| formula | case | theory | product-state length of the new Br-La bond [Å] |
|---|---|---|---|
| (0001) LaF₃ | ligand transfer F* + HBr → Br* + HF, which hands Br to a top La atom (originally bonded to 9 F), 1.33 nm² surface cell | r2SCAN+rVV10 | 3.07 |